DFT results

We ran HSE06 on r²SCAN geometries on an In atom (neighbours O at 2.09, 2.09, 2.14, 2.16 and 2.52 Å; nearest metal Ga at 3.12 Å; 2.36 Å from the defect) at an O vacancy holding one H (charge 0; as H on metal; the missing O was bonded to 2 In and 1 Ga; nearest metals Ga at 1.8 Å, In at 2.2 Å, In at 2.4 Å, Ga at 3.3 Å and Zn at 3.3 Å) in low-density a-InGaZnO4 (ρ = 4.75 g/cm³) (remark: a learned potential made the glass; it may ionize in a larger cell; this form is never the stable one in HSE06) and found that its s-orbital spin population in the atom's PAW sphere is 0.031 electrons, its p spin population ρp inside the atom's PAW sphere is 0.010 electrons and its d contribution to the atomic spin moment inside the PAW sphere is 0.002 electrons.